DFT results

Crystal, Symmetry, Theory, Calculated E_g (direct) [eV], VRH shear modulus G [GPa], VRH Young's modulus [GPa], Poisson's ratio from the Hill-averaged bulk and shear moduli, Longitudinal wave speed c_L in a polycrystal [km/s], S-wave velocity of the polycrystalline material [km/s]
potassium metagallate, Pna2_1, HISS, 5.941, 32.55, 84.80, 0.303, 5.480, 2.916